r²SCAN run on monoclinic AlNbO4 [No. 12] finished: mean Al–neighbor distance (6 nearest neighbors) = 1.910 angstrom